Calculated properties

HfZrO₄ (Pc), W_Hf-Sc_Hf pair, an ordered alloy; DFT (r2SCAN) (remark: some electrons of Sc_Hf–W_Hf(-4) may be the host's own); metastable transition level above valence band (-3/-4): 4.24 eV
TaS₃ (C2/m), neutral Va_S center, site 4i at 0.45 0 0.59, S-rich; r2SCAN+rVV10; unrelaxed formation energy: 1.60 eV; change of net moment: 0.0 μB
In₂TiO₅ (Pnma), Va_O center, site 4c at 0.37 0.25 0.15, in the growth that favours it most; r2SCAN with HSE06 band edges; formation energy with Fermi level at valence band top (charge +2): -5.13 eV
ScTi₂N (Cmmm), (110) slab, a half layer of Sc termination above Ti; DFT (r2SCAN); surface energy: 2.07 J/m²
inverse spinel Zn₂SnO₄ (Imma), Co_Sn center; r2SCAN with HSE06 band edges; unpaired electrons (charge +1): 2; unpaired electrons (charge 0): 1; unpaired electrons (charge -1): 0.00
CaTi2O5 (Pbam), Ti vacancy, site 4e at 0 0 0.24; r2SCAN with HSE06 band edges (remark: further charges may be stable); transition level above valence band (0/-2): 1.73 eV; transition level below conduction band (0/-2): 2.56 eV; transition level above valence band (-2/-4): 1.95 eV; transition level below conduction band (-2/-4): 2.34 eV
Na₃GaB₄O₉ (P2₁/m), (001) slab, GaO termination above 2 O; DFT (r2SCAN); outer atoms move out from slab middle (Ga): -0.68 Å; outer atoms move out from slab middle (O): -0.30 Å
Ca₃Ir₂C (C2/c), (101) slab, Ca termination above Ir; DFT (r2SCAN); outer atoms move out from slab middle (Ca): -1.38 Å